Simulation summary

Formula  Space group  Theory  ΔE_f [eV/atom]
tetragonal Co2FeNPt  P4/mmm, tetragonal  SevenNet-0 (machine-learned potential)  -0.06